formula & symmetry & system & theory & remark & result \\
\hline
ScRu3Sn2 & P-3m1 & (10-10) surface, 11.7 Å film & BEEF-vdW & - & electronic density of states near the Fermi level (within about 0.2 eV) 0.602 states/eV per atom \\
cadmium bromide & - & substitutional Tl on the Cd site in a sheet, 1 in 12 & PBEsol+D3(BJ) & - & VBM depth below vacuum 5.85 eV \\
triclinic silver pyrosulfate & P$\bar{1}$, triclinic & - & GGA-PBEsol & - & computed largest E$_{g}$ near the Fermi energy 1.996 eV; computed occupied-unoccupied gap 1.996 eV \\
monoclinic In$_{2}$GeSiO$_{7}$ & Cm, monoclinic & substitutional Cd on the In site, 1 in 6 & HSE & - & computed largest E$_{g}$ near the Fermi energy 3.602 eV; computed occupied-unoccupied gap 0.341 eV; cell spin magnetic moment 1 μB; maximum atom-resolved spin moment 0.268 μB \\
CsRbCd2P2 & P-3m1 & neutral Rb vacancy, 24-atom cell, from the pure elements & r2SCAN+D4 & doubtful & defect formation enthalpy ΔH$_{f}$ 2.22 eV \\
Cd3SeTe2 & Cc & (010) surface, 20.2 Å film & SOGGA & - & VBM depth below vacuum 5.26 eV \\
monoclinic Ag$_{4}$ZnIn$_{2}$ & C2/m, monoclinic & - & MACE-MPA-0 (machine-learned potential) & without LO-TO splitting & top zone-centre optical mode 175 cm^-1 \\
monoclinic Mg$_{2}$Zn$_{3}$S$_{4}$Se & Cm, monoclinic & neutral Zn vacancy (next to 3 S and 1 Se), 30-atom cell, from the pure elements & optB88-vdW & doubtful: it includes the strain energy of another functional's geometry & defect formation enthalpy ΔH$_{f}$ 3.94 eV \\
orthorhombic BTO & C222$_{1}$, orthorhombic & substitutional Fe on the Ti site (site 1 of 2), 1 in 6 & AM05 & doubtful: it includes the strain energy of another functional's geometry & substitution energy 6.39 eV \\
rhombohedral Fe$_{4}$Co$_{3}$ & R$\bar{3}$m, rhombohedral & - & MEAM (force field) & - & polycrystalline shear modulus in the Voigt-Reuss-Hill approximation 81.54 GPa; VRH Young's modulus 216.2 GPa; elastic stiffness coefficient c$_{11}$ 376.7 GPa; elastic stiffness coefficient c$_{12}$ 146.9 GPa; elastic stiffness coefficient c$_{13}$ 106.6 GPa; elastic stiffness coefficient c$_{33}$ 391.9 GPa \\
TiWB2 & Amm2 & (110) surface, 4.4 Å film & r²SCAN & - & computed E$_{gap}$ 0.00 eV \\
monoclinic HfSnPtS$_{6}$ & Cm, monoclinic & - & MACE-MPA-0+D3(BJ) (machine-learned potential) & - & polycrystalline shear modulus in the Voigt-Reuss-Hill approximation 25.10 GPa; VRH Young's modulus 63.92 GPa; highest Γ-point phonon frequency of the simulation cell 337.3 cm^-1; alloy formation enthalpy from the C2/m parent compounds Sn$_{2}$PtS$_{6}$ and Hf$_{2}$PtS$_{6}$ 1.420 meV/atom; Poisson's ratio from the Hill-averaged bulk and shear moduli 0.273 \\
rhombohedral InAlPSb & R3m, rhombohedral & (11$\bar{2}$0)-oriented surface, 8.4 Å film & HSE & - & computed direct band gap 1.770 eV \\
tetragonal LaY$_{3}$Ag$_{2}$ & P4/mmm, tetragonal & - & r²SCAN & - & electronic density of states near the Fermi level (within about 0.2 eV) 1.043 states/eV per atom \\
Mg2Pd3Sn & P-3m1 & (10-10) surface, 15.6 Å film & r²SCAN & - & average distance from each atom to its closest neighbor 2.691 Å; film thickness t from the outermost nuclear positions 14.23 Å; separation of the closest pair of atoms 2.564 Å \\
MoSi2-type Au$_{2}$Al & I4/mmm, tetragonal & (1 0 1)-oriented surface, 15.6 Å film & HISS & - & electronic density of states near the Fermi level (within about 0.2 eV) 0.188 states/eV per atom \\
SnSSe & - & substitutional Sb on the S site in a sheet, 1 in 12 & r²SCAN & - & cell spin magnetic moment 1 μB; maximum atom-resolved spin moment 0.332 μB \\
TaNb4VN6 & R3 & - & PBEsol+DMFT & - & largest paramagnetic-state d-shell local moment at long times 0.151 μB; largest instantaneous d-shell magnetic moment 1.672 μB \\
hexagonal Ti$_{5}$Pt$_{3}$ & P6$_{3}$/mcm, hexagonal & - & LDA & - & electronic density of states near the Fermi level (within about 0.4 eV) 1.219 states/eV per atom \\
CaZn3Ta4N4O8 & P-42m & - & LDA & doubtful: it includes the strain energy of another functional's geometry & E$_{f}$ -1.92 eV/atom \\
tetragonal Tl$_{2}$MnSnTe$_{4}$ & I$\bar{4}$2m, tetragonal & neutral Mn vacancy, 32-atom cell & B3LYP & not the ground state & computed largest E$_{g}$ near the Fermi energy 0.746 eV; cell spin magnetic moment 13 μB; maximum atom-resolved spin moment 4.394 μB \\
In3AlSe6 & Cm & Sn substituting for In (4-fold site), 1 in 12 & LDA & doubtful: it includes the strain energy of another functional's geometry & substitution energy 0.35 eV \\
holmium phosphate & - & film with its surfaces parallel to the (110) planes, about 10 Å thick, with S for the outermost O & r²SCAN & - & VBM depth below vacuum 6.25 eV \\
orthorhombic V$_{3}$GaN & Cmcm, orthorhombic & - & mBEEF & - & electronic density of states near the Fermi level (within about 0.4 eV) 0.721 states/eV per atom \\